DFT results

According to DFT-r2SCAN, an O atom (bonded to 1 In, 1 Ga and 1 Zn; 2.65 Å from the defect) at an O vacancy (charge +2; the missing O was bonded to 1 In and 2 Ga; nearest metals Ga at 2.1 Å, In at 2.1 Å, Ga at 2.6 Å, Ga at 3.0 Å and In at 3.5 Å) in amorphous multicomponent oxide with In, Ga and Zn cations in a mole ratio of 1:4:1 (remark: such values missed their lab check; a learned potential made the glass) has a ¹⁷O QCC (C_Q) of 5.81 MHz and an asymmetry parameter η of the electric field gradient tensor of 0.36. At the LAK on r²SCAN+rVV10 geometries level, 2H-MoSe₂ (space group P63/mmc) doped with 2.0×10²¹ cm⁻³ sulfur occupying 6.25% of the selenium sites (layered bulk, neutral dopants in a periodic supercell, undoped r2SCAN+rVV10 lattice parameters, without SOC) (remark: not checked against measurements) shows an E_c(0.25 of K→H) − E_CBM in the undoped host of 0.172 eV, a change on doping in the energy of the conduction valley at 0.25 of the way from K to H relative to the band edge of -0.016 eV, an E_v − E_v,K (undoped host) of 0.315 eV and a Δ depth of the K valence valley below the valence band edge, doped vs. undoped of 0.038 eV. At the DFT-r2SCAN level, Ag at the (11-22)[1-100] symmetric tilt grain boundary in hcp Ru (one solute atom per 0.95 nm²) (remark: not checked against measurements; the host has moments that may be an artifact) shows a segregation energy to the free surface, referenced to a substitutional solute in bulk Ru, most favourable site on either fracture surface (negative favours segregation) of -2.38 eV. At the DFT-r2SCAN level, an added Fe atom in hexagonal NbB₂ [#191] (kick-out configuration on an B site) shows a local magnetic moment on Fe of 0 μB, a relaxation volume of 16.6 Å³ and a minimum Fe-B distance of 1.91 Å. According to DFT-HSE06, the Va_{Mg}-Na_{Mg} associate in B1 MgO (charge 0, spin 3/2, about Cs symmetry, nucleus: O with 6 Mg at 2.07 to 2.14 Å, 5.83 Å from the atom with the most spin) has an a_iso(¹⁷O) of -0.84 MHz, an electron–nuclear dipolar coupling constant T for ¹⁷O (A∥ = A_iso + 2T) of -1.97 MHz, an electric quadrupole interaction constant eQV_zz/h of O-17 of -0.78 MHz, a η_Q of 0.55, a Voronoi spin population of the atom of 0.032 electrons and an atomic s spin population ρ_s (PAW sphere) of 0.001 electrons. At the PBEsol ΔSCF on r²SCAN+rVV10 geometries level, a surface Hf atom (bonded to 6 O, and to N of the adsorbate; 1.5 Å below the adsorbate-free surface's top heavy atom) beside the adsorbed product of the step O-H* + Ta(NMe2)5 → O-Ta(NMe2)4* + HNMe2 on hydroxylated m-HfO₂(-111) slab with 2.3 singly coordinated and 2.3 bridge-bonded OH groups per nm² of surface (0.76 nm⁻² coverage) (remark: its lab check passed, but had no case like this; its calibration, in a metal, may not carry over; the product may have lower forms; less sure for a transition metal in a compound) shows a Hf 4f7/2 core ionization energy (relative to the vacuum level of the surface with no adsorbate, calibrated using one experimental peak) of 20.97 eV. At the HSE06 + transition-state theory with a kT/h prefactor level, an N dangling bond (backed by three Ga) near the interface of Al2O3 on GaN(0001) (1.0 Å into the GaN from interface 2, the N face, (000-1), of GaN against Al2O3, total charge 0, reaction: N-H + H′2 → N-H′ + HH′) (remark: one path at one site in one model; not checked against measurements) shows a lg(k_f/s⁻¹), ZPE-corrected, at 125 °C of -25.9, a lg(k_f/s⁻¹), ZPE-corrected, at 400 °C of -9.8, a log10 k_r (s⁻¹, ZPE-corrected, T = 125 °C) of -25.9 and a log10 k_r (s⁻¹, ZPE-corrected, T = 400 °C) of -9.8. According to BEEF-vdW on rev-vdW-DF2 geometries, an ordered monolayer of the sulfonic acid C4H10O3S (R-SO3H → RSO3* + ½ H2, R = butyl) on bare Au(111) (3.92 molecules per nm², 2 per cell) (remark: not checked against measurements; without the herringbone reconstruction) has a monolayer formation energy per molecule from the uncoated substrate and the vapor (negative values favorable) of 0.01 eV and a substrate work function before coating of 5.39 eV. At the HSE06 on r²SCAN geometries level, a Zn atom (bonded to 5 O; 3.89 Å from the defect) at interstitial H (charge -1; as H on metal; nearest metals Zn at 1.8 Å, In at 1.9 Å, Zn at 2.3 Å, Zn at 2.9 Å and In at 3.5 Å) in a-InZnO (In:Zn = 2:1) (remark: such values missed their lab check; a learned potential made the glass; usually not the lowest form at this charge) shows a QCC C_Q for Zn-67 of 16.0 MHz. At the transition-state theory on rev-vdW-DF2 on r²SCAN+rVV10 geometries level, one CO2 molecule in amorphous GeS2 (remark: not checked against measurements; a learned potential made the glass; uncertain by an order of magnitude or more; a real film may be far more permeable; in some cells the barrier is only a lower bound for its path) shows a log10 of the permeation coefficient in mol/(m·s·Pa) (low-pressure limit, 200 °C, median of 5 cells) of -19.9 and a log10 of the permeation coefficient in mol/(m·s·Pa) (low-pressure limit, 400 °C, median of 5 cells) of -18.5. At the r²SCAN+rVV10//rev-vdW-DF2 level, the reaction RuCl4* → RuCl3* + Cl* on Al-terminated RuAl(100) precovered with 16.7 H per nm² (1.07 nm² cell) (remark: the same calculation in rev-vdW-DF2 missed its lab check on clean surfaces' barriers; the layer rearranges into a higher form than its reference, and a lower one may exist; may be bound too weakly, as this method favours another spin) shows a ΔE_TS relative to the clean surface (gas-phase reference for both) of -0.36 eV. At the DFT-r2SCAN level, the Mg_{Al}-Hf_{Al} associate in theta-Al₂O₃ (ground-state structure at each charge state q) (remark: not checked against measurements) shows an Ω_rel at q = 0 of 15.6 Å³, a strain derivative of the formation energy in charge state 0 under tensile biaxial strain in the (001) plane of -303 meV/% and a strain coefficient of the formation energy for uniaxial stress along [100], tension positive, charge state q = 0 of -75 meV/%.